PBE predicts that Pb3Zr2O7 (I4/mmm) has a reciprocal of the direction-averaged inverse hole effective mass of 0.506 mₑ.